Compound, Symmetry, System, Functional, Result
2H-WSe₂, -, P_Se defect, "derived from HSE06, and from a hydrogen-like model (on r2SCAN+rVV10's band mass), and from the study of a defect (r2SCAN+rVV10, against HSE06's band edges)", formation energy of ionized P at the VBM 1.30 eV
SnPd₂Sr₂(100) surface, "C2/c, no. 15", -, r2SCAN+rVV10, specific surface energy 0.8 J m-2